Calculated properties

Formula; Space group; System; Method; Remark; Result
Ba2SrSn2Sb4; C2/m; (010) surface, 8.0 Å film; DFT (LDA); -; density of states within about 0.2 eV of the Fermi energy 0.271 states/eV per atom
SnTaHfSe6; Cm, No. 8; -; optB88-vdW; -; density of states within about 0.2 eV of the Fermi energy 0.252 states/eV per atom
Ag5Au; P4/mmm, No. 123; (110) facet, 6.1 Å thick; HISS; -; density of states within about 0.2 eV of the Fermi energy 0.249 states/eV per atom
Pt8Mg; I4/mmm, No. 139; (110) facet, 11.7 Å thick; rev-vdW-DF2; -; density of states within about 0.2 eV of the Fermi energy 1.118 states/eV per atom
BaAg2Zn2; I4/mmm; -; DFT (LDA); -; density of states within about 0.2 eV of the Fermi energy 0.449 states/eV per atom
AlCu6; R-3m, No. 166; (11-20) facet, 5.2 Å thick; HISS; -; density of states within about 0.2 eV of the Fermi energy 0.278 states/eV per atom
Mo2V5; C2/m, No. 12; (100) facet, 9.0 Å thick; DFT (PBEsol); -; density of states within about 0.2 eV of the Fermi energy 1.069 states/eV per atom
LaYAu4; -; (101) film, about 10 Å thick; TASK; doubtful; density of states within about 0.2 eV of the Fermi energy 0.406 states/eV per atom
ZnRh5Mo4; P4/mmm, No. 123; (101) facet, 10.8 Å thick; DFT (PBEsol); -; density of states within about 0.2 eV of the Fermi energy 0.802 states/eV per atom
ZnCu2Au; Pmm2, No. 25; (110) facet, 8.7 Å thick; DFT (r2SCAN); doubtful; density of states within about 0.2 eV of the Fermi energy 0.304 states/eV per atom
Ti2ZrHfN4; P4mm, No. 99; (110) facet, 8.8 Å thick; DFT (r2SCAN); -; density of states within about 0.2 eV of the Fermi energy 0.437 states/eV per atom
Zr2V3Pt; P63/mmc; (10-10) surface, 4.4 Å film; hybrid DFT (HSE06); -; density of states within about 0.2 eV of the Fermi energy 0.912 states/eV per atom
Cu2NiLa; R3m, No. 160; -; vdW-DF3-opt1; -; "density of states within about 0.2 eV of the Fermi energy 0.558 states/eV per atom; mean carrier speed at the Fermi energy 3.546 10⁵ m/s"
Mo3Nb2Ta; Pmma, No. 51; (100) facet, 9.1 Å thick; r2SCAN+SOC; doubtful; density of states within about 0.2 eV of the Fermi energy 0.835 states/eV per atom
HfZr2TiTe8; P2/m; sheet, 1 layer; r2SCAN+D3(BJ); doubtful; density of states within about 0.2 eV of the Fermi energy 0.230 states/eV per atom
NiSrGe3; I4mm, No. 107; (100) facet, 8.7 Å thick; rev-vdW-DF2; doubtful; density of states within about 0.2 eV of the Fermi energy 0.430 states/eV per atom